compound  space group  system  theory  remark  result  experiment
(001)-oriented scheelite-type CaMoO4 surface  I4_1/a  sites: 1  RPA, on RPBE's structures  relaxed again to a volume 8% larger than its try's  RPA adsorption energy of CO -0.32 eV  -
(116)-oriented CaPd2Ag surface  I4/mmm  -  DFT-r2SCAN  -  E_vac − EF 3.46 eV  -
Mg2Ag5In  Pbam  -  DFT-r2SCAN  -  net magnetization 0.00 Bohr magnetons per atom  -
(0001)-oriented Al7C3N3 surface  P6_3mc  -  BEEF-vdW, on RPBE's structures  -  energy of adsorption Ead of chlorine at the BEEF-vdW level -0.96 eV  -
ZnTe  P6_422  hydrogen interstitial defect (H(i))  the study of a defect (r²SCAN+rVV10, against HSE06's band edges)  -  defect formation energy at mid-gap under the most favorable growth conditions 1.99 eV  -
NaBa15Sn8Te24  P1  -  HSEsol  -  calculated density 5.43 g/cc; energy above the convex hull of competing phases 67 meV atom⁻¹  -
(010)-oriented HgAu2SnSe3S surface  Cm  -  r²SCAN+rVV10  -  γ_surf 0.29 J/m²  -
ScInTe3  Cmc21  (010) surface  r²SCAN+rVV10  -  VBM depth below vacuum 5.46 eV  -
SbSe  Cmce  -  r²SCAN+D4  -  calculated density 5.94 g/cc; energy above the convex hull of competing phases 8 meV atom⁻¹  -
Hf3Ni2Si3  Cmcm  -  DFT-r2SCAN  -  calculated density 10.16 g/cc; energy above the convex hull of competing phases -1 meV atom⁻¹; cohesive energy 6.20 eV per atom; DOS at EF 0.40 per eV per atom  density 9.97 g/cm³ (orthorhombic, X-ray density, X-ray diffraction)
Ba2GdMoO6  C2/m  -  r²SCAN+U (on a learned potential's structures, which DFT didn't relax again where its forces were small, with any size correction from that potential's own relaxations)  here with no correction for the supercell's size  migration barrier Em for 3D O diffusion by the vacancy mechanism 1.01 eV  -
Tl2HgSiSe4  I-42m  -  DFT-r2SCAN  -  E_f -0.48 eV per atom  -
Sn6SiO8  F-43m  -  DFT-HSE06  -  net magnetization 0.00 Bohr magnetons per atom  -
C49 TiSi2  Cmcm  isolated Mn solute atom  DFT-r2SCAN  -  solution energy of Mn 0.34 eV; heat of solution of manganese at its solubility limit 1.02 eV; Mn-induced volume change per dopant atom 1.6 Å³  -
(10-12)-oriented Ti4CuO2 surface  P-3m1  -  DFT-r2SCAN  -  E_vac − EF 3.54 eV  -
chalcopyrite CuBSe2  I-42d  -  r²SCAN, without spin-orbit coupling, over all directions  -  average electron effective mass 0.44 m₀  -
CuAlOSe  P2_1/c  neutral copper-site vacancy (V(Cu)), at the Cu-rich extreme  DFT-r2SCAN  -  E_form 0.11 eV  -
CaV4O9  P4/n  -  r²SCAN+U  -  OH adsorption free energy -0.30 eV; overpotential for water oxidation to O₂ 1.45 V; free energy change from *OH to *O 0.77 eV; abs(ΔG_O* − ΔG_OH* − 1.6 eV) 0.83 eV  -
HgCr2O4  Fd-3m  -  DFT-HSE06  -  computed Eg (direct) 3.09 eV; computed band gap with SOC 2.41 eV  -
Ti2Mn4Al3  P-3m1  neutral titanium-site vacancy (V(Ti)), at the Ti-rich extreme  DFT-r2SCAN  -  E_form 2.03 eV  -
(01-12)-oriented Ba3NiNb2O9 surface  P-3m1  -  DFT-r2SCAN  -  VBM depth below vacuum 5.15 eV  -
Li24AuNb7O32  R3m  -  DFT-r2SCAN  -  volume per atom 9.3 A^3/atom  -
Ba3Au4Sb4  Immm  -  r²SCAN+rVV10  -  net magnetization 0.00 Bohr magnetons per atom  -
Ce2Ni5C3  P4/mbm  -  DFT-r2SCAN  the magnetic order is undecided  net magnetization 0.17 Bohr magnetons per atom  -
SrAg2Al3  P6/mmm  -  DFT-r2SCAN  -  B0 76 GPa  -
CaIrB  Pnma  -  DFT-r2SCAN  -  net magnetization 0.00 Bohr magnetons per atom  -
Ti3AlC  Pm-3m  (100) surface  the study of adsorption in HSE06+D4 (starting from r²SCAN's structures)  -  chlorine adsorption energy E_ads at the HSE06-D4 level -2.62 eV  -
Cu2MgIn2S5  Cm  -  r²SCAN+rVV10  -  E_f -0.82 eV per atom  -
Pt3TlAs  P4mm  -  r²SCAN+rVV10  -  computed bandgap 0.00 eV  -
CsCl-type CaPd  Pm-3m  (221) surface  DFT-r2SCAN  -  γ_surf 0.88 J/m²  -
(310)-oriented MgZr4N5 surface  I4/m  -  DFT-r2SCAN  -  r2SCAN-calculated energy of nondissociative adsorption of H2 -0.15 eV  -
Dy2Fe14Al3  R3m  -  DFT-r2SCAN  4f moments left out  net magnetization 1.81 Bohr magnetons per atom  -